Calculated properties

Crystal & Space group & System & Functional & Distance between the In-P neighbours that the load stretches most (at 17.5% shear strain) [Å] & Distance between the In-P neighbours that the load stretches most (at 21% shear strain) [Å] & Distance between the In-P neighbours that the load stretches most (at 24.5% shear strain) [Å] & Distance between the In-P neighbours that the load stretches most (at 28% shear strain) [Å] & Distance between the In-P neighbours that the load stretches most (at 31.5% shear strain) [Å] & Distance between the In-P neighbours that the load stretches most (at 35% shear strain) [Å] \\
\hline
InP & F4̄3m, no. 216 & ordered Si-for-P substitution (1 per 8 P sites), neutral In8P7Si cell of symmetry F-43m, in shear on (111) along [11-2], other stresses relaxed & r2SCAN & 2.594 & 2.602 & 2.611 & 2.621 & 2.632 & 2.644 \\